Simulation summary

* Hf2Nb2Ti3C7 [R-3m]: HSE06 hybrid DFT electronic density of states near the Fermi level (within about 0.4 eV) 0.151 states/eV per atom
* Pt₁₀GeSi₄ [C2/m]: r2SCAN meta-GGA electronic density of states near the Fermi level (within about 0.4 eV) 0.250 states/eV per atom
* Cr₂Mo [P6₃/mmc]: r2SCAN meta-GGA electronic density of states near the Fermi level (within about 0.4 eV) 1.241 states/eV per atom
* Nb₄Ba₃KO₁₂ [P4/mmm], neutral Nb monovacancy, 40-atom supercell: r2SCAN meta-GGA electronic density of states near the Fermi level (within about 0.4 eV) 0.105 states/eV per atom
* InBa₂Se₄ [P2₁/m]: TASK electronic density of states near the Fermi level (within about 0.4 eV) 0.071 states/eV per atom
* antiperovskite PtCr₃N, S substituting for N, 1 out of 8: DFT (PBEsol) (remark: doubtful) electronic density of states near the Fermi level (within about 0.4 eV) 1.071 states/eV per atom, spin polarisation near the Fermi level -1.26 %, highest spin moment of any atom 0.967 μB
* NaCl-type scandium monosulfide, Li substituting for Sc, 25% Li doping: WC electronic density of states near the Fermi level (within about 0.4 eV) 0.292 states/eV per atom
* 4Hc-tantalum diselenide, Ge substituting for Se (site 2 of 4), 4.17% Ge doping: rVV10 electronic density of states near the Fermi level (within about 0.4 eV) 0.684 states/eV per atom
* PtNi3CuAl3 [P4mm]: HSE06 hybrid DFT electronic density of states near the Fermi level (within about 0.4 eV) 0.281 states/eV per atom
* RhIr₄ [C2/m], Pt substituting for Rh, 1 out of 6: HSE06 hybrid DFT electronic density of states near the Fermi level (within about 0.4 eV) 0.774 states/eV per atom
* Sc₃SiS₂ [C2/m], In substituting for Sc (site 1 of 2), 1 out of 15: HSE06 hybrid DFT electronic density of states near the Fermi level (within about 0.4 eV) 0.279 states/eV per atom
* Nb4AgSnC2 [P-6m2], neutral Sn interstitial, 32-atom cell: HSE06 hybrid DFT electronic density of states near the Fermi level (within about 0.4 eV) 0.345 states/eV per atom
* Mo4NiCuAl10 [Pmmm], Sn substituting for Al (next to 6 Al, 2 Cu and 4 Mo), 1 in 20: r2SCAN meta-GGA electronic density of states near the Fermi level (within about 0.4 eV) 0.369 states/eV per atom
* GaIrSc [Pnma], Zn substituting for Ga, 1 out of 8: vdW-DF3-opt1 electronic density of states near the Fermi level (within about 0.4 eV) 0.550 states/eV per atom
* Pd₅YMgP₂ [P4/mmm]: HSE06 hybrid DFT electronic density of states near the Fermi level (within about 0.4 eV) 0.182 states/eV per atom
* SnPtMg [P6̄2m], Ni substituting for Pt (next to 3 Mg and 6 Sn), 1 out of 9: DFT-LDA electronic density of states near the Fermi level (within about 0.4 eV) 0.352 states/eV per atom